GaAl₂As₃ in Cc, monoclinic was studied in HSE06, where its calculated band gap E_g equals 2.08 eV.
Within HSE06, Mn₂SnS₄ in Fd-3m, cubic is found to have a calculated band gap E_g of 0.59 eV.
TaNb₂W₅ in I4/mmm, tetragonal was studied in r²SCAN, where its second-order elastic constant C11 equals 396 GPa, its second-order elastic constant C12 equals 223 GPa, its second-order elastic constant C13 equals 180 GPa, its second-order elastic constant C33 equals 441 GPa, its second-order elastic constant C44 equals 88.8 GPa and its second-order elastic constant C66 equals 130 GPa.
Within r²SCAN, La₃Rh₇Sb₄ in C2/m, monoclinic is found to have a free-carrier plasma energy without interband screening of 2.41 eV, a minimum unscreened plasma energy over polarizations of 1.96 eV, a lowest plasmon energy of 13.63 eV, a solar absorptivity of the opaque material of 45 %, a light transmittance τ_v of a 10 nm layer of 27 % and a spectral width of the indefinite-permittivity range of 0.00 eV.
Within r²SCAN+rVV10, Ru-99 Moessbauer spectrometry of RuTe₈Cl₂ in C2/c, monoclinic is found to have an isomer shift at Ru nuclei with respect to a metallic Ru absorber of -0.53 mm/s, a ruthenium nuclear quadrupole coupling e²Qq of -0.27 mm/s, an electric field gradient V_zz at Ru of -3.52 ×10²¹ V/m² and a (V_xx − V_yy)/V_zz at the Ru site of 0.31.
Within r²SCAN, Fe₃Pt₁₂Ga in P4/mmm, tetragonal is found to have a volume of 14.7 A^3/atom.
La₆As₂PSe₃ in C2/m, monoclinic was studied in r²SCAN+rVV10, where its mean net atomic charge of La from Bader analysis equals 1.62 e, its mean net atomic charge of As from Bader analysis equals -1.78 e, its mean net atomic charge of P from Bader analysis equals -1.87 e and its mean net atomic charge of Se from Bader analysis equals -1.44 e.
Am₂O₂S in P-3m1, trigonal was studied in HSE06, where its calculated direct band gap equals 1.68 eV.
Within r²SCAN, La₂Zn₁₇ in R-3m, rhombohedral is found to have an elastic shear modulus of 59.7 GPa, a modulus of elasticity of 146 GPa, a Poisson's ratio of 0.22, a D_calc of 7.46 g/cm3, a bulk modulus under hydrostatic loading of 87.6 GPa and an elastic anisotropy index Aᵁ of 0.03.
Within r²SCAN, Ca₂Al₂SiO₇ in P2₁, monoclinic is found to have a second-order elastic constant C11 of 176 GPa, a second-order elastic constant C12 of 57.2 GPa, a second-order elastic constant C13 of 57.0 GPa, a second-order elastic constant C22 of 208 GPa, a second-order elastic constant C23 of 84.9 GPa and a second-order elastic constant C33 of 204 GPa.
Ba₂Ni₃Fe₈Sb₂O₂₂ in C2/m, monoclinic was studied in r²SCAN+U, where its volume equals 11.7 A^3/atom.
Within r²SCAN+U, MgV₄Sb₂(PO₄)₆ in C2, monoclinic is found to have an energy above the hull (EAH) of 119 meV/atom, a D_calc of 3.58 g/cm3 and an energy of formation including the spin-orbit interaction of -2.353 eV per atom.